First-principles data

We ran transition-state theory on r²SCAN+rVV10 on the reaction Se-Se + H2O → Se-OH + H-Se of one molecule with one Se-Se bond in a-As2Se3 (one 2.37 Å bond taken as representative, with the attacked Se bonded to 1 Se and 1 As and the leaving Se bonded to 1 Se and 1 As at an angle of 101° to the bond) (remark: not checked against measurements; a learned potential made the glass; no tunnelling or back reaction) and found that its log10 of the pre-exponential factor in s⁻¹ at 900 °C, including the zero-point contribution is 12.6.
When the reaction W-O + HCl → W-Cl + H-O of one molecule with one W-O bond in a-WO3 (typical W–O bond (1.69 Å) whose attacked W has 5 O neighbours and whose leaving O has 1 W neighbours) is calculated with transition-state theory on r²SCAN+rVV10 (remark: not checked against measurements; a learned potential made the glass; its cells are open ones, with large voids; the attacked bond doesn't fully break; no tunnelling or back reaction), the log10 of the pre-exponential factor in s⁻¹ at 25 °C, including the zero-point contribution is 13.3, the log10 of the pre-exponential factor in s⁻¹ at 400 °C, including the zero-point contribution is 12.7 and the log10 of the pre-exponential factor in s⁻¹ at 900 °C, including the zero-point contribution is 12.5.
We ran transition-state theory on r²SCAN+rVV10 on the reaction Si-H + H2S → Si-SH + H2 of one molecule with one Si-H bond in a-SiC:H (42 at.% H, Si40C44H60) (attacked Si[1H, 1C, 2Si] on a typical 1.48 Å bond, leaving H[1Si]) (remark: not checked against measurements; the glass is a bond-switching model; no tunnelling or back reaction) and found that its log10 of the pre-exponential factor in s⁻¹ at 25 °C, including the zero-point contribution is 13.5, its base-10 logarithm of the unimolecular rate constant in s⁻¹ for reaction of the pre-reactive complex at 400 °C is -4.8, its base-10 logarithm of the per-bond reaction rate in s⁻¹ under equilibrium with the gas phase (p = 1 bar, T = 400 °C) is -13.5, its log10 of the pre-exponential factor in s⁻¹ at 400 °C, including the zero-point contribution is 13.2, its base-10 logarithm of the unimolecular rate constant in s⁻¹ for reaction of the pre-reactive complex at 900 °C is 2.9 and its base-10 logarithm of the per-bond reaction rate in s⁻¹ under equilibrium with the gas phase (p = 1 bar, T = 900 °C) is -5.1.
When the reaction Si-Si + NH3 → Si-NH2 + H-Si of one molecule with one Si-Si bond in glassy SiO_x at x = 1.75 (Si40O70 structural model) (one typical bond, r = 2.35 Å, attacked Si with CN_O = 3 and CN_Si = 1, leaving Si with CN_O = 3 and CN_Si = 1, leaving-atom angles to the bond 102°/103°/132°) is calculated with transition-state theory on r²SCAN+rVV10 (remark: not checked against measurements; the glass is a bond-switching model; other bonds change too; no tunnelling or back reaction), the log10 of the pre-exponential factor in s⁻¹ at 900 °C, including the zero-point contribution is 12.4.